Simulation summary

silver diphosphide (AgP₂) [P2₁/c], (001) slab, 10.7 Å thick; PBEsol; electron affinity (EA): 5.09 eV
Hf₃SSe₅ [Cm], 2D sheet, 2 monolayers; HSE06@PBE; electron affinity (EA): 4.71 eV